compound & system & functional & remark & segregation energy E$_{seg}$ (zero: solute substituting in bulk MoSi$_2$, negative: bound) [eV] \\
\hline
S_Si at the (211) twin boundary in C11b MoSi$_2$ & replacing Si at the most open boundary site, coverage of one solute atom per 0.85 nm² & r2SCAN & not checked against measurements & -0.89 \\